Calculated properties

SnSSe, 2D sheet, 2L, θ = 180°, Se atop Sn by PBEsol+D3(BJ)+SOC -> calculated smallest direct gap 1.037 eV
Hf$_{2}$Zr$_{2}$CN$_{3}$ (space group #8), superlattice with a 4 + 4 repeat by GGA-PBEsol -> energy of formation -1.77 eV per atom
PdPtGe$_{2}$ (space group #26) by MACE-MPA-0 (machine-learned potential) -> bulk modulus 128 GPa
Al$_{4}$PAs$_{2}$Sb (space group #38) by r²SCAN -> energy of formation -0.52 eV per atom
In2Ga4AsPSb4 (space group P3m1), 1 + 1 superlattice by GGA-PBEsol -> energy of formation -0.15 eV per atom
CoNiCu (space group #156) by GGA-PBE -> energy of formation 0.06 eV per atom
TaNbN$_{2}$ (space group #187) by GGA-PBEsol -> lattice constant a 2.930 Å, lattice constant c 5.731 Å, density 11.76 g/cm³, mean distance to the nearest neighbour 2.215 Å, mean distance from N to its 6 nearest neighbours 2.217 Å
Sn2S2SeTe (space group P3m1) by PBE+D3(BJ) -> volume 25.2 Å³ per atom
TiMoSe4 (space group P-6m2) by PBE+D3(BJ) -> density 6.269 g/cm³, mean distance to the nearest neighbour 2.540 Å, lattice constant a 3.356 Å, lattice constant c 12.49 Å, mean distance from Se to its 3 nearest neighbours 2.540 Å
AuCuPd (space group P2/c), 2 + 2 superlattice by PET-OMat-S (machine-learned potential) -> energy of formation -0.06 eV per atom
TiSe2, sheet by LDA (remark: doubtful: it includes the strain energy of another functional's geometry) -> energy of formation -1.07 eV per atom
Ba2Cd2BiAsF2 (space group P21/m), 2 + 2 superlattice by GGA-PBE -> hole mass (harmonic mean over directions) 0.274 m_e, shear modulus (Hill average) 19.18 GPa, Young's modulus (Hill average) 49.29 GPa, Poisson's ratio (Hill average) 0.285, longitudinal speed of sound in a polycrystal 3.108 km/s, transverse speed of sound in a polycrystal 1.704 km/s
Li$_{2}$Zn$_{3}$Te$_{4}$ (space group #215) by LDA -> hole mass (harmonic mean over directions) 0.236 m_e
Cd$_{4}$Zn$_{2}$Se$_{3}$S$_{3}$ (space group #6), superlattice with a 1 + 1 repeat by GGA-PBEsol -> mean electron mass 0.09 electron masses
cobalt ditelluride (CoTe$_{2}$), 2D sheet, 2L, θ = 180°, Te atop Co by GGA-PBEsol -> density of states within about 0.2 eV of the Fermi level 0.675 states/eV per atom
Cd$_{3}$STe$_{2}$ (space group #44) by RPBE -> mean electron mass 0.09 electron masses
Sn$_{3}$Si (space group #115) by LDA -> calculated band gap 0.00 eV
Ba$_{2}$TeSe (space group #129), superlattice with a 4 + 4 repeat by GGA-PBE (remark: doubtful) -> mean electron mass 0.33 electron masses
Ta$_{2}$SnPbS$_{4}$ (space group #164), superlattice with a 1 + 1 repeat by RPBE -> density of states within about 0.4 eV of the Fermi level 0.299 states/eV per atom
TaNbCN (space group #150), superlattice with a 1 + 1 repeat by PET-MAD-S 1.6 (machine-learned potential) -> energy of formation -0.83 eV per atom
MnCoNi (space group #107) by GGA-PBE (remark: doubtful: it includes the strain energy of another functional's geometry) -> energy of formation 0.09 eV per atom
HgZnSeS (space group #160), superlattice with a 1 + 1 repeat by PBEsol+D3 -> highest zone-centre vibration of the computed cell 288.1 cm⁻¹
indium monosulfide (InS), 2D sheet by HSE03 -> calculated band gap 2.62 eV
WSSe, 2D sheet, 2L, θ = 180°, S atop Se by LDA (remark: doubtful) -> ionization potential 4.68 eV